- (100)-oriented MoNbSi4 surface (Cmmm, no. 65), 6.9 Å film: PBE surface energy 2.03 J/m²